Calculated properties

With r²SCAN on r²SCAN+rVV10 geometries, we obtain for an N atom (in C2H6NSb; bonded to 2 C and Sb) of the adsorbed product of the step O-H* + O-Sb(NMe2)2* → (O)2Sb(NMe2)* + HNMe2 (earlier: Sb(NMe2)3 binds at O-H and loses NMe2 as HNMe2) on amorphous SiO₂ with a surface OH density of 4.1 nm⁻² (coverage = 0.69/nm2) (remark: one small patch, and a learned potential made the glass; the surface is metastable, as it has a lower form; the product may have lower forms) a Bader charge of N (ground state) of -1.32 e. Calculations on Li/Sc co-substituted ZnO in the layered hexagonal phase, kept flat, with cation-site fractions of 16.7% and 16.7%, respectively (no applied stress, one SQS realization with cell contents Zn₃₂Li₈Sc₈O₄₈) with PBEsol (remark: not checked against measurements) yield an energy relative to the wurtzite phase of 29.2 meV per formula unit. Calculations on (Al, F) co-substituted perovskite SrZrO₃ (1 Al on Zr sites and 1 F on O sites per 8 formula units) (lowest-energy configuration found, zero stress, space group P1, pseudocubic axes a ≤ b ≤ c, single-domain response at 0 K and constant strain) with LDA (remark: the same calculation in r2SCAN+rVV10 missed its lab check; the cell is polar, so this may be a frozen ferroelectric's response) yield a mean static permittivity of 31.9, a static permittivity along a of 30.2, a static permittivity along b of 29.8 and a static permittivity along c of 35.5. With HSE06 on r²SCAN geometries, we obtain for an O atom (bonded to 4 In; 3.18 Å from the defect) at an O vacancy (charge +2; the missing O was bonded to 1 In and 2 Zn; nearest metals In at 2.2 Å, Zn at 2.3 Å, Zn at 2.5 Å, In at 3.2 Å and In at 3.7 Å) in amorphous In-Zn-O with In:Zn = 5:1 (remark: such values missed their lab check; a learned potential made the glass) a quadrupole coupling C_Q of ¹⁷O of -2.37 MHz.